According to MACE-MPA-0 (machine-learned potential), PbSi5C3Ge3 (P3m1) (+1.5% uniaxial strain along [1-100]) has an average volume per atom of 17 Å3/atom.